DFT results

Within r2SCAN, a Pb substitutional on Sr in cubic SrTiO3 (space group Pm-3m) is found to have a Q_Bader(Pb), q = 0 of 1.44 e.

Within r2SCAN, Pb on Ge's site in diamond-cubic Ge (space group Fd-3m) is found to have a Q_Bader(Pb), q = 0 of 0.10 e.

Within r2SCAN, a Pb substitutional on In in ZnInGaO4 (space group R3m) (remark: this charge state isn't settled) is found to have a Q_Bader(Pb), q = +1 of 2.14 e and a Q_Bader(Pb), q = -1 of 1.38 e.

A Pb substitutional on Hf in ferroelectric orthorhombic HfO2 was studied in r2SCAN (remark: this charge state isn't settled), where its Q_Bader(Pb), q = +2 equals 2.19 e.